First-principles data

monoclinic Mn(HSO4)2·H2O [P21/c]
functional: r2SCAN+U+rVV10
bulk modulus B0: 29 GPa